trigonal MgBe2As2 in P-3m1, (11-20)-oriented surface, 11.3 Å thick layer by LAK (remark: doubtful: it includes the strain energy of another functional's geometry) -> γ_surf 0.64 J/m^2